Q: What does r2SCAN+rVV10 on rev-vdW-DF2 geometries give for an ordered monolayer of the carboxylic acid C5H10O2 (R-COOH → RCOO* + H*, R = butyl, H* on a surface anion) on clean rutile TiO$_2$(110) (coverage 2.61 molecules nm⁻², 1 per surface cell) (remark: this kind of calculation missed its lab check; sensitive to the slab's thickness; such changes were mostly too negative)?
A: The work function shift relative to the uncoated surface, from the vacuum potential step in the absence of band bending is -1.42 eV.

Task: estimate the BEEF-vdW on rev-vdW-DF2 geometries result for an ordered monolayer of the alcohol C4H10O (R-OH → RO* + ½ H2, R = butyl) on unmodified copper (100) (coverage 5.26 molecules nm⁻², 2 per surface cell) (remark: this kind of calculation missed its lab check; such changes were mostly too negative).
Answer: work-function modification Δϕ due to the coating -1.13 eV

Task: estimate the r2SCAN+rVV10 on rev-vdW-DF2 geometries result for an ordered monolayer of the alkene C8H8 (Ge-H* + R-CH=CH2 → Ge-CH2CH2R*, R = phenyl) on Ge(111), with one H on each top Ge atom (3.61 molecules per nm², 2 per cell) (remark: this kind of calculation missed its lab check; such changes were mostly too negative).
Answer: work function shift relative to the uncoated surface, from the vacuum potential step in the absence of band bending -0.47 eV

Q: What does optB88-vdW on rev-vdW-DF2 geometries give for an ordered monolayer of the thiol C7H8S (R-SH → RS* + H*, R = benzyl, H* on a surface anion) on bare AlN(10-10) (4.32 molecules per nm², 2 per cell) (remark: this kind of calculation missed its lab check; such changes were mostly too negative)?
A: The work function shift relative to the uncoated surface, from the vacuum potential step in the absence of band bending is -0.32 eV.

Task: estimate the optB88-vdW on rev-vdW-DF2 geometries result for an ordered monolayer of the alcohol C4H10O (R-OH → RO* + H*, R = butyl, H* on a surface anion) on bare hexagonal La$_2$O$_3$(0001) (coverage 3.74 molecules nm⁻², 2 per surface cell) (remark: this kind of calculation missed its lab check; such changes were mostly too negative; includes a rearrangement of the surface).
Answer: work function shift relative to the uncoated surface, from the vacuum potential step in the absence of band bending -1.26 eV

Task: estimate the rev-vdW-DF2 result for an ordered monolayer of the thiol C18H38S (R-SH → RS* + H*, R = octadecyl, H* on a surface anion) on bare tetragonal SrTiO3(001), TiO2-ended (4.95 molecules per nm², 3 per cell) (remark: this kind of calculation missed its lab check; such changes were mostly too negative; protons moved, so the layer isn't quite the equation's product).
Answer: work function shift relative to the uncoated surface, from the vacuum potential step in the absence of band bending -0.28 eV

Task: estimate the r2SCAN+rVV10 on rev-vdW-DF2 geometries result for an ordered monolayer of the carboxylic acid C7H5F9O2 (R-COOH → RCOO* + ½ H2, R = 1H,1H,2H,2H-perfluorohexyl) on unmodified gold (111) (coverage 2.29 molecules nm⁻², 1 per surface cell) (remark: this kind of calculation missed its lab check; such changes were mostly too negative; without the herringbone reconstruction).
Answer: work-function modification Δϕ due to the coating 0.67 eV

Q: What does optB88-vdW on rev-vdW-DF2 geometries give for an ordered monolayer of the alkyne C14H26 (C-H* + R-C≡CH → C-CH=CHR*, R = dodecyl) on fully H-terminated diamond (111), i.e. one H atop each top-layer C (coverage 4.56 molecules nm⁻², 1 per surface cell) (remark: this kind of calculation missed its lab check; such changes were mostly too negative)?
A: The work function shift relative to the uncoated surface, from the vacuum potential step in the absence of band bending is -0.41 eV.

Task: estimate the BEEF-vdW on rev-vdW-DF2 geometries result for an ordered monolayer of the carboxylic acid C8H8O2 (R-COOH → RCOO* + H*, R = benzyl, H* on a surface anion) on bare (001) surface of the monoclinic polymorph of HfO$_2$ (coverage 2.53 molecules nm⁻², 2 per surface cell) (remark: this kind of calculation missed its lab check; such changes were mostly too negative; the surface may rebuild to a lower form; includes a rearrangement of the surface).
Answer: work function shift relative to the uncoated surface, from the vacuum potential step in the absence of band bending -1.44 eV

Q: What does r2SCAN+rVV10 on rev-vdW-DF2 geometries give for an ordered monolayer of the alkyne C8H6 (R-C≡CH → RCC* + ½ H2, R = phenyl) on uncoated NiAl(110) substrate (coverage 3.46 molecules nm⁻², 2 per surface cell) (remark: this kind of calculation missed its lab check; such changes were mostly too negative)?
A: The work-function modification Δϕ due to the coating is -1.66 eV.

Q: What does r2SCAN+rVV10 on rev-vdW-DF2 geometries give for an ordered monolayer of the aminosilane C12H29NSi (O-H* + R-SiMe2(NMe2) → O-SiMe2R* + HNMe2, R = octyl) on 4H-SiC (0001) bearing a single OH on each uppermost Si atom (coverage 3.05 molecules nm⁻², 1 per surface cell) (remark: this kind of calculation missed its lab check; on the hexagonally stacked one of this polytype's two terraces; such changes were mostly too negative; the uncoated slab has two close forms, which differ in work function)?
A: The work function shift relative to the uncoated surface, from the vacuum potential step in the absence of band bending is -0.05 eV.

Task: estimate the BEEF-vdW on rev-vdW-DF2 geometries result for an ordered monolayer of the phosphonic acid C7H9O3P (R-PO(OH)2 → RPO3H* + ½ H2, R = benzyl) on unmodified iridium (111) (coverage 4.49 molecules nm⁻², 2 per surface cell) (remark: this kind of calculation missed its lab check; such changes were mostly too negative).
Answer: work-function modification Δϕ due to the coating -2.02 eV